DFT results

GeSi₁₃ (space group R3m, No. 160) / PBEsol / calculated widest gap near the Fermi level: 0.418 eV / calculated gap between filled and empty levels: 0.418 eV
CuPdHf₆ (space group C2/m, No. 12), point defect Ag_Cu, 1/4 substitution / r²SCAN / density of states within about 0.4 eV of the Fermi level: 0.855 states/eV per atom
bcc gold, point defect Nb_Au, 1/32 substitution / mBEEF / density of states within about 0.4 eV of the Fermi level: 0.335 states/eV per atom
ZnMg₂Si(010) slab (space group Amm2, No. 38), 7.8 Å thick film / HISS / work function: 4.18 eV
TiMgLi₂O₄ (space group I4̄m2, No. 119) / r²SCAN / volume: 8.9 Å³ per atom
Cd₂MgSSe₂ (space group Immm, No. 71) / OFR2 / calculated smallest direct gap: 0.601 eV
AuInTe2 (space group Pccm), sheet, 2 layers / HSE06+D3 / ionization energy: 5.95 eV
SnRh₂Y(100) slab (space group I4/mmm, No. 139), 4.5 Å thick film / HSE06 / density of states within about 0.2 eV of the Fermi level: 0.329 states/eV per atom
Pb₄SSe₃(001) slab (space group P2₁/m, No. 11), 12.1 Å thick film / WC / ionization energy: 4.50 eV
LiCsTeBr₄Cl₂ (space group C2, No. 5) / BLYP+D3(BJ) (remark: doubtful) / hole mass (harmonic mean over directions): 6.830 m_e
Cu₂Au₃Zr₃(101̄0) slab (space group P6̄2m, No. 189), 17.8 Å thick film / PBEsol / work function: 4.56 eV
C15 TiCo2 (space group Fd-3m), Re substituting for Ti, 25% Re / HSE06 / density of states within about 0.4 eV of the Fermi level: 0.390 states/eV per atom / spin polarisation near the Fermi level: 12.85 % / net spin moment of the cell: 11.86 μB / largest spin moment on one atom: 1.876 μB
Mo₄WS₈Se₂ (space group Cm, No. 8), point defect Br_S (site 4 of 8), 1/24 substitution / r2SCAN+rVV10 / substitution energy: 1.53 eV
ReTl₂Cl₂Br₄(110) slab (space group C2/m, No. 12), 23.0 Å thick film / r2SCAN+rVV10 (remark: not the ground state) / largest spin moment on one atom: 2.019 μB
Au₂Zr (space group I4/mmm, No. 139) / LDA / volume: 17.8 Å³ per atom
Ga₂ZrMg (space group P4/mmm, No. 123), neutral point defect Nᵢ, supercell size: 32 atoms, reference: pure elements / PBEsol / formation energy: -0.42 eV